Calculated properties

gaseous AlMe(OtBu), name: (tert-butoxo)(methyl)aluminium
functional: binary-encounter-Bethe (BEB) theory on Hartree-Fock orbitals with an ωB97M-V threshold
remark: not checked against measurements
electron collisional ionisation rate coefficient in a Maxwellian plasma with kT_e = 2 eV: 8.3e-16 m³/s
electron collisional ionisation rate coefficient in a Maxwellian plasma with kT_e = 3 eV: 4.7e-15 m³/s
electron collisional ionisation rate coefficient in a Maxwellian plasma with kT_e = 5 eV: 2.5e-14 m³/s
electron collisional ionisation rate coefficient in a Maxwellian plasma with kT_e = 10 eV: 1.3e-13 m³/s

gaseous PdF4, name: palladium tetrafluoride
functional: CCSD(T)//ωB97X-D3(BJ)
remark: not checked against measurements
IP_vert: 13.67 eV
vertical first electron affinity: 5.84 eV
adiabatic electron affinity Eea: 6.30 eV

post-reactive complex for InF₃ + SiH₂Cl₂ → InClF₂ + SiH₂ClF (ligand exchange, gas phase), singlet spin state
functional: ωB97X-D3(BJ)
S − ΣS(free reactants) at 298 K, 1 bar: -151.5 J/(mol K)
additional inter-reactant In–Cl bond distance: 2.48 Å
bond order (Mayer) of the additional In···Cl bonding interaction between the reactants: 0.50
additional inter-reactant F–Si bond distance: 1.99 Å
bond order (Mayer) of the additional F···Si bonding interaction between the reactants: 0.45
Hirshfeld charge of the first reactant fragment: -0.06 e

amorphous-phase Mo₆₅O₃₅, melted and then quenched
functional: r2SCAN on PBEsol geometries
remark: a learned potential made the glass
Fermi-level density of states: 0.50 states/(eV atom)